Calculated properties

bixbyite In2O3, Ir_In defect, In site with 6 O ligands, mean bond length 2.18 Å, net spin moment 1 μB when the charge is +1 and 0 μB when it is 0 | r2SCAN (remark: the carrier changes its orbital on the way; the host also self-traps holes; from an extrapolated curve; such barriers missed their lab check, and real ones can be far lower) | height of the crossing point above the initial-state minimum in the configuration coordinate diagram, hole capture at q = 0: 0.36 eV
bare Ge(100), with buckled dimers (p(2×2)), surface Ge atom (bonded to 3 Ge, and to Ta of the adsorbate; 0.4 Å below the adsorbate-free surface's top heavy atom) beside intact adsorbed TaCl5, coverage 0.78 per nm² | PBEsol ΔSCF on r2SCAN+rVV10 geometries (remark: its lab check passed, but had no case like this; a 3p hole stands in for the 3d one) | Ge 3d5/2 BE (vs. E_vac of the adsorbate-free surface, one-point calibration to experiment): 33.55 eV | XPS chemical shift of Ge 3d5/2 from the substrate component: -0.28 eV
elementary step Si3H8* → SiH3SiHSiH3* + H* on the Si termination of NbSi2(10-12) at 16.3 nm⁻² F precoverage, lateral cell area: 1.53 nm² | rev-vdW-DF2 (remark: the layer has a lower arrangement that the search missed; the surface itself rearranges; counts from the reactant's rearranged layer; may include a further rebuilding of the surface) | d(Si–H) at the transition state for the bond being cleaved: 1.86 angstrom | magnitude of the imaginary frequency at the transition state in the rigid-slab approximation: 806 cm^-1 | transition-state net Bader charge of the adsorbate: 0.10 e | E_ZPE(TS) − E_ZPE(IS): -0.06 eV
SrF2(111), reaction Sr(TMEDA)* + 2 F* → Sr vacancy + SrF2(TMEDA)(g) (TMEDA = tetramethylethylenediamine) at a top Sr atom (originally bonded to 7 F), A = 1.29 nm² per surface cell | RPBE//r2SCAN+rVV10 (remark: not checked against measurements) | energy cost of releasing the etch product from the surface into the gas phase: 3.87 eV
OH-terminated m-ZrO2(001) (7.5 bridging OH nm⁻²), surface O atom (bonded to H and 2 Zr, and to Zr of the adsorbate; level with the adsorbate-free surface's top heavy atom) beside the adsorbed product of the step O-H* + Zr(NMe2)4 → O-Zr(NMe2)3* + HNMe2, coverage = 0.93/nm2 | r2SCAN ΔSCF on r2SCAN+rVV10 geometries (remark: its lab check passed, but had no case like this; the product may have lower forms) | O 1s BE (vs. E_vac of the adsorbate-free surface, one-point calibration to experiment): 536.86 eV | XPS chemical shift of O 1s from the substrate component: 1.84 eV | initial-state term of ΔE_B(O 1s) relative to the substrate line: 0.83 eV | final-state component of the O 1s CLS (referenced to the substrate line): 1.01 eV
fully strained Si0.5Ge0.5 epilayer on (001)-oriented silicon, Ge atom (bonded to 2 Si at 2.40 to 2.65 Å and 2 Ge at 2.45 to 2.51 Å; 2.1 Å from the defect's centre; 4.6 Å into the Si0.5Ge0.5 from the interface) at a Ge vacancy (charge -2; 3.5 Å into the Si0.5Ge0.5 from the interface) in a stack | r2SCAN ΔSCF on HSE06 geometries (remark: atoms' shifts narrowly missed their lab check; one small model of the interface) | E_B(Ge 2p) − ⟨E_B⟩(Ge 2p inside defect-free Si0.5Ge0.5): -0.84 eV
unsupported (001) nanosheet comprising 6 cationic layers of m-HfO2 (P21/c), 2×1 lateral cell (53 Å²), no adsorbates, 1 substitutional Zr at Hf sites, dopants in the subsurface cation layer | r2SCAN on r2SCAN+rVV10 geometries (remark: the same calculation in r2SCAN+rVV10 missed its lab check) | segregation energy from the film's middle (negative if favorable): -0.014 eV per Zr
bare Al(111), surface Al atom (bonded to 8 Al, and to C of the adsorbate; 0.2 Å above the adsorbate-free surface's top heavy atom) beside intact adsorbed HCOOH, coverage 0.91 per nm² | PBEsol ΔSCF on r2SCAN+rVV10 geometries (remark: its lab check passed, but had no case like this) | binding energy of the Al 2p3/2 photoemission line (zero at the Fermi level, calibrated using one measured line): 72.63 eV | XPS chemical shift of Al 2p3/2 from the substrate component: -0.01 eV